DFT results

HfTi3P2 (I4mm), neutral P vacancy, site 2a at 0 0 0.81, P-rich / r2SCAN / formation energy of the unrelaxed defect: 5.31 eV
Sc4PtZn2Ga (R-3m), (0001) surface, ending in Sc over Pt / r2SCAN / WF: 2.8 eV